Formula & System & Functional & Remark & Calculated mean energy of the Sn s level in the gap (above the valence band edge) [eV] & Calculated bottom of the Sn s level in the gap (above the valence band edge) [eV] & Calculated top of the Sn s level in the gap (above the valence band edge) [eV] & Filling of the Sn s level in the gap [%] & Share on Sn of the Sn s level in the gap [%] \\
\hline
ZnO (P63mc) with Sn on 6.25% of the Zn sites (2.6×10²¹ cm⁻³) & periodic array of neutral dopants, at the undoped r2SCAN lattice, no spin-orbit coupling & HSE06 on r2SCAN geometries & not checked against measurements & 1.80 & 1.73 & 2.00 & 100 & 30 \\